Simulation summary

r²SCAN gives CaAcReO6 (space group P312) an electrons per atom (filled shells, O 2p) of 4.8 and a band centre from the valence band top (filled shells, O 2p) of -1.93 eV.

r2SCAN+U predicts that Ba4Nd2Cu2O9 (space group P-4n2) has an electrons per atom (filled shells, Ba 5p) of 5.9, a band centre from the valence band top (filled shells, Ba 5p) of -11.08 eV, an electrons per atom (filled shells, Nd 5d) of 1.3, a band centre from the valence band top (filled shells, Nd 5d) of -2.47 eV, an electrons per atom (filled shells, Cu 3d) of 9.3 and a band centre from the valence band top (filled shells, Cu 3d) of -3.60 eV.

r²SCAN gives HfNiPdZn (space group F-43m) an electrons per atom (filled shells, Zn 3d) of 10 and a band centre from the Fermi level (filled shells, Zn 3d) of -7.28 eV.

r²SCAN gives Pb2CoPaS5 (space group Cmc21) an electrons per atom (filled shells, Pa 5f) of 1.7, a band centre from the valence band top (filled shells, Pa 5f) of -2.20 eV, an electrons per atom (filled shells, S 3p) of 4.5 and a band centre from the valence band top (filled shells, S 3p) of -3.38 eV.

r2SCAN+U+rVV10 predicts that CsKMnCl4 (space group P21/m) has an electrons per atom (filled shells, Cl 3p) of 5.7 and a band centre from the valence band top (filled shells, Cl 3p) of -1.96 eV.

r²SCAN gives CaGe(BO3)2 (space group C2/c) an electrons per atom (filled shells, Ge 4s) of 0.6, a band centre from the valence band top (filled shells, Ge 4s) of -8.65 eV, an electrons per atom (filled shells, Ge 4p) of 1.0, a band centre from the valence band top (filled shells, Ge 4p) of -5.61 eV, an electrons per atom (filled shells, B 2p) of 1.0 and a band centre from the valence band top (filled shells, B 2p) of -4.48 eV.

r²SCAN gives TiTaMo4 (space group Cmmm) an electrons per atom (filled shells, Ti 3d) of 2.8, a band centre from the Fermi level (filled shells, Ti 3d) of -1.63 eV, an electrons per atom (filled shells, Ta 5d) of 3.9, a band centre from the Fermi level (filled shells, Ta 5d) of -2.20 eV, an electrons per atom (filled shells, Mo 4d) of 5.3 and a band centre from the Fermi level (filled shells, Mo 4d) of -2.23 eV.

r2SCAN+rVV10 gives Zr2Te3 (space group C2/m) an electrons per atom (filled shells, Zr 4d) of 3.1, a band centre from the Fermi level (filled shells, Zr 4d) of -2.73 eV, an electrons per atom (filled shells, Te 5s) of 1.7, a band centre from the Fermi level (filled shells, Te 5s) of -11.86 eV, an electrons per atom (filled shells, Te 5p) of 4.4 and a band centre from the Fermi level (filled shells, Te 5p) of -3.55 eV.